Ti4TaRu3Cu2 (R3m), (11-20) surface, 8.7 Å film / r²SCAN / surface formation energy: 2.17 J m⁻²
tetragonal GeP (I4mm), (110) facet, 12.5 Å slab / GGA-PBEsol / surface formation energy: 0.66 J m⁻²
ordered AlP0.5As0.5 (I-42d), (110) facet, 9.8 Å slab / DFT-LDA (remark: doubtful: it includes the strain energy of another functional's geometry) / surface formation energy: 0.99 J m⁻²
CoPt2Cu2 (R3m), (11-20) facet, 6.7 Å slab / MACE-MPA-0 (machine-learned potential) / surface formation energy: 1.81 J m⁻²
Ca2CuFeO3Se (P4/nmm), (100) surface, 9.5 Å film / MACE-MPA-0 (machine-learned potential) / surface formation energy: 0.74 J m⁻²
TiVSi4 (C2/m), (001) facet, 7.1 Å slab / SevenNet-l3i5 (machine-learned potential) / surface formation energy: 1.73 J m⁻²
Nb8Co (I4/mmm), (100) facet, 19.2 Å slab / PET-OMat-S (machine-learned potential) / surface formation energy: 2.38 J m⁻²
SrFeCoSi2 (I-4m2), (100) surface, 7.9 Å film / r²SCAN (remark: doubtful) / surface formation energy: 1.35 J m⁻²
PbZrF6 (Cmme), (110) surface, 12.5 Å film / r²SCAN / surface formation energy: 0.39 J m⁻²
Ti3ZnN (P6_3/mmc), (10-10) facet, 14.7 Å slab / HSE (remark: doubtful: it includes the strain energy of another functional's geometry) / surface formation energy: 2.17 J m⁻²
Mg2Au2Ag (P4/mbm), (101) facet, 11.9 Å slab / GGA-PBEsol / surface formation energy: 1.01 J m⁻²
TlGaSe2 (I4/mcm), (100) facet, 4.0 Å slab / GGA-PBEsol / surface formation energy: 0.25 J m⁻²